HSE gives MgCd4Se5 (space group R3m) (-2.4% biaxial strain in the (0001) plane) a volume of 28 Å^3/atom.
HSE predicts that CrPt5 (space group P4/mmm) has a total magnetic moment per atom of 0.3 μ_B/atom.
PET-OMat-S (machine-learned potential) gives Y2NbVO8 (space group I-4) a Hill shear modulus of 36.28 GPa, a modulus of elasticity (Hill average) of 99.82 GPa, a highest Gamma-point phonon wavenumber of the calculated cell of 786.0 cm-1, a ν_H of 0.376, a longitudinal wave speed c_L in a polycrystal of 6.056 km/s and a shear sound speed (polycrystalline) of 2.702 km/s.
r²SCAN predicts that CsRbTl2Hg2S4 (space group P2) has a computed minimum vertical band gap of 1.862 eV.